r2SCAN gives Sr4BiO6 (R-3c) a ρ of 5.99 g/cc, a decomposition energy ΔEd (compound minus competing phases) of 93 meV atom⁻¹ and an E_coh per atom of 4.84 eV per atom.
r2SCAN gives CuGa5Se8 (No. 5) a ρ of 5.17 g/cc, a decomposition energy ΔEd (compound minus competing phases) of -5 meV atom⁻¹ and an E_coh per atom of 3.41 eV per atom.
r2SCAN+rVV10 gives Zn2TeO5 (No. 15) a ρ of 6.36 g/cc, a decomposition energy ΔEd (compound minus competing phases) of 15 meV atom⁻¹ and an E_coh per atom of 3.93 eV per atom.
r2SCAN gives Na5TbMo4O16 (No. 88) a ρ of 4.12 g/cc and a decomposition energy ΔEd (compound minus competing phases) of -2 meV atom⁻¹.